DFT results

According to r2SCAN+rVV10, the band of the antisymmetric Si-C stretch of CH3 bonded to Si (mixed with the rock of CH3 bonded to Si; one mode per cell) at the reacting site before the step O-SiMe3* + MgCp2 → O-Mg(C5H5)* + Si(C5H5)Me3 (earlier: SiMe3(NMe2) binds at O-H and loses NMe2 as HNMe2) on α-cristobalite SiO2(101) surface with 4.9 single silanol groups per nm² (cell area 1.6 nm²) (remark: such values missed their lab check in r2SCAN+rVV10; less sure, as it couples to atoms that were held) has a wave number (harmonic) of 694 cm^-1 and a harmonic wavenumber with deuterium substituted for hydrogen of 558 cm^-1.